{"compound": "ZrTi3As4", "space_group": "P3m1", "method": "r2SCAN meta-GGA", "wavelength (dip in reflectance) [nm]": 460, "reflectance (dip in reflectance) [%]": 42}
{"compound": "PtSiTh", "space_group": "I4_1md", "method": "r2SCAN meta-GGA", "wavelength (dip in reflectance) [nm]": 410, "reflectance (dip in reflectance) [%]": 40}
{"compound": "Hf3In", "space_group": "I4/mmm", "method": "r2SCAN meta-GGA", "wavelength (dip in reflectance) [nm]": 660, "reflectance (dip in reflectance) [%]": 50}
{"compound": "C3Hf4N", "space_group": "R-3m", "method": "r2SCAN meta-GGA", "wavelength (dip in reflectance) [nm]": 610, "reflectance (dip in reflectance) [%]": 27}
{"compound": "La5NiZn4", "space_group": "P4/mmm", "method": "r2SCAN meta-GGA", "wavelength (dip in reflectance) [nm]": 620, "reflectance (dip in reflectance) [%]": 57}
{"compound": "ω-Fe", "space_group": "P6/mmm", "method": "r2SCAN meta-GGA", "wavelength (dip in reflectance) [nm]": 740, "reflectance (dip in reflectance) [%]": 52}
{"compound": "PtZr", "space_group": "Pnma", "method": "r2SCAN meta-GGA", "wavelength (dip in reflectance) [nm]": 410, "reflectance (dip in reflectance) [%]": 41}
{"compound": "CuHfInMg", "space_group": "P4mm", "method": "r2SCAN meta-GGA", "wavelength (dip in reflectance) [nm]": 700, "reflectance (dip in reflectance) [%]": 51}
{"compound": "CaGaPdY", "space_group": "F-43m", "method": "r2SCAN meta-GGA", "wavelength (dip in reflectance) [nm]": 630, "reflectance (dip in reflectance) [%]": 27}
{"compound": "CrFeMn", "space_group": "P3m1", "method": "r2SCAN meta-GGA", "wavelength (dip in reflectance) [nm]": 420, "reflectance (dip in reflectance) [%]": 51}
{"compound": "Al3Ru4Sc2", "space_group": "P-3m1", "method": "r2SCAN meta-GGA", "wavelength (dip in reflectance) [nm]": 410, "reflectance (dip in reflectance) [%]": 44}
{"compound": "Y4SnGeC", "space_group": "Cmcm", "method": "r2SCAN meta-GGA", "wavelength (dip in reflectance) [nm]": 410, "reflectance (dip in reflectance) [%]": 36}
{"compound": "Hf2FeRh", "space_group": "P4/mmm", "method": "r2SCAN meta-GGA", "wavelength (dip in reflectance) [nm]": 500, "reflectance (dip in reflectance) [%]": 43}
{"compound": "DyRhZn", "space_group": "Pnma", "method": "r2SCAN meta-GGA", "wavelength (dip in reflectance) [nm]": 440, "reflectance (dip in reflectance) [%]": 54}
{"compound": "MgNi3Zn2", "space_group": "P4/mmm", "method": "r2SCAN meta-GGA", "wavelength (dip in reflectance) [nm]": 410, "reflectance (dip in reflectance) [%]": 31}
{"compound": "hcp Hf", "space_group": "P6_3/mmc", "method": "r2SCAN meta-GGA", "wavelength (dip in reflectance) [nm]": 740, "reflectance (dip in reflectance) [%]": 52}
{"compound": "Pt2AuIn4", "space_group": "R-3m", "method": "r2SCAN meta-GGA", "wavelength (dip in reflectance) [nm]": 450, "reflectance (dip in reflectance) [%]": 52}
{"compound": "1T-CrSe2", "method": "r2SCAN+rVV10", "wavelength (dip in reflectance) [nm]": 700, "reflectance (dip in reflectance) [%]": 28}
{"compound": "Ca2Cu3NiSb4", "space_group": "P-4m2", "method": "r2SCAN meta-GGA", "wavelength (dip in reflectance) [nm]": 630, "reflectance (dip in reflectance) [%]": 37}
{"compound": "BaGeMg", "space_group": "P4/nmm", "method": "r2SCAN meta-GGA", "wavelength (dip in reflectance) [nm]": 440, "reflectance (dip in reflectance) [%]": 46}
{"compound": "Mg3Rh2AuIn3", "space_group": "P-62m", "method": "r2SCAN meta-GGA", "wavelength (dip in reflectance) [nm]": 520, "reflectance (dip in reflectance) [%]": 43}
{"compound": "BiTi8", "space_group": "I4/mmm", "method": "r2SCAN meta-GGA", "wavelength (dip in reflectance) [nm]": 540, "reflectance (dip in reflectance) [%]": 49}
{"compound": "AsCHfTa", "space_group": "P-6m2", "method": "r2SCAN meta-GGA", "wavelength (dip in reflectance) [nm]": 450, "reflectance (dip in reflectance) [%]": 40}
{"compound": "In2MgZr2", "space_group": "P4/mbm", "method": "r2SCAN meta-GGA", "wavelength (dip in reflectance) [nm]": 550, "reflectance (dip in reflectance) [%]": 45}
{"compound": "ZrPdCuIn", "space_group": "F-43m", "method": "r2SCAN meta-GGA", "wavelength (dip in reflectance) [nm]": 430, "reflectance (dip in reflectance) [%]": 37}
{"compound": "Al4Au4Sr3", "space_group": "Immm", "method": "r2SCAN meta-GGA", "wavelength (dip in reflectance) [nm]": 430, "reflectance (dip in reflectance) [%]": 44}
{"compound": "SnTi", "space_group": "Pnma", "method": "r2SCAN meta-GGA", "wavelength (dip in reflectance) [nm]": 410, "reflectance (dip in reflectance) [%]": 40}
{"compound": "Sc3Zr3RuTe2", "space_group": "P-62m", "method": "r2SCAN meta-GGA", "wavelength (dip in reflectance) [nm]": 480, "reflectance (dip in reflectance) [%]": 41}
{"compound": "Pt2TiZn3", "space_group": "C2/m", "method": "r2SCAN meta-GGA", "wavelength (dip in reflectance) [nm]": 450, "reflectance (dip in reflectance) [%]": 53}
{"compound": "Ca3Ga3PtSi2", "space_group": "P-62m", "method": "r2SCAN meta-GGA", "wavelength (dip in reflectance) [nm]": 620, "reflectance (dip in reflectance) [%]": 53}
{"compound": "Y2Sc2O", "space_group": "P4/mmm", "method": "r2SCAN meta-GGA", "wavelength (dip in reflectance) [nm]": 610, "reflectance (dip in reflectance) [%]": 44}
{"compound": "Hf2MgP3", "space_group": "P-3m1", "method": "r2SCAN meta-GGA", "wavelength (dip in reflectance) [nm]": 650, "reflectance (dip in reflectance) [%]": 31}